[LDA] ordered WS1.5Se0.5, free-standing 2D crystal: calculated band gap = 1.82 eV
[MACE-MPA-0 (machine-learned potential)] PrAu2Cd (Fm-3m), +1.5% biaxial strain in the (001) plane (remark: not the ground state): volume = 23.5 Å³ per atom
[PET-OMat-S (machine-learned potential)] ordered Zr0.5Ti0.5O2 (I-4m2, tetragonal), -1% isotropic strain within the (001) plane: volume = 13.1 Å³ per atom
[PBEsol] Mg3F2Br4 (I4/mmm, tetragonal), +1.2% isotropic strain within the (001) plane: strain normal to the (001) plane = -0.182 %
[SevenNet-l3i5 (machine-learned potential)] TiGe2O6 (C2), -2% biaxial strain in the (010) plane: energy relative to the unstrained cell = 2.307 meV/atom, mean in-plane stress, positive in tension = -1.129 GPa
[PBE+D3(BJ)] ordered W0.25Mo0.75S2 (P-6m2, hexagonal): hole mass (harmonic mean over directions) = 0.717 m_e
[PET-MAD-S 1.6 (machine-learned potential)] TlHF2 (P4/mmm, tetragonal): formation energy = -1.15 eV per atom
[PET-OMat-S (machine-learned potential)] CuAsSe2 (P-4m2, tetragonal): volume = 23.7 Å³ per atom
[r2SCAN] HfMoN2 (P-6m2, hexagonal), +1% isotropic strain within the (0001) plane: density of states within about 0.2 eV of the Fermi level = 0.578 states/eV per atom, energy relative to the unstrained cell = 3.161 meV/atom, mean in-plane stress, positive in tension = 4.841 GPa
[GW (G₀W₀@PBEsol)] alpha-quartz SiO2 (P3_121, trigonal), +2.4% isotropic strain within the (0001) plane: calculated band gap = 8.74 eV; vs measured: unstrained SiO2 (quartz, P3121): band gap 9.0 eV (approximate)
[r2SCAN+rVV10] CrTi3ZrN5 (I4mm, tetragonal), under biaxial strain of -2.4% in the (001) plane, other dimensions fixed: density of states within about 0.2 eV of the Fermi level = 0.327 states/eV per atom, spin polarisation near the Fermi level = -12.58 %, largest spin moment on one atom = 2.131 μB
[LDA] TiMoS3Se (P3m1, trigonal), uniaxial strain ∥ [11-20]: -1.5%, transverse dimensions constant: calculated band gap = 0.00 eV
[r2SCAN] Sr2SnTiO6 (I4/m, tetragonal): calculated smallest direct gap = 3.585 eV
[PBEsol] Zn10SSe8Te (Cm, monoclinic), under biaxial strain of -3% in the (001) plane, other dimensions fixed (remark: doubtful): hole mass (harmonic mean over directions) = 0.279 m_e
[MACE-MPA-0 (machine-learned potential)] Sc2InAl2N5 (R-3m, rhombohedral), uniaxial strain ∥ [0001]: +2%, transverse dimensions constant: lowest optical phonon at the zone centre (negative if imaginary) = 88.35 cm⁻¹
[GW (G₀W₀@LDA)] CsCl (Pm-3m), -3% biaxial strain in the (110) plane: calculated smallest direct gap = 7.558 eV; vs measured: unstrained CsCl (CsCl type, Pm-3m): band gap 8.3 eV (mostly low-temperature values)